Calculated properties

TiN/o-Hf₀.₅Zr₀.₅O₂/TiN stack in short circuit ((001)-oriented Pca2_1 film, Ti-terminated (111) electrodes), 8 cation planes thick, ordered alloy, rock-salt TiN strained to fit the film, abrupt single-domain model, polarization counted from cubic fluorite, with Al in place of the metal of the electrode's first plane at its top interface, at the top electrode
functional: LDA on r2SCAN+rVV10 geometries
remark: the same calculation in r2SCAN+rVV10 missed its lab check; electrons in the film probably pin an interface's barrier; includes any change in the interface's bonding
ferroelectric modulation of the electron barrier height (polarisation away from minus towards the electrode): 0.39 eV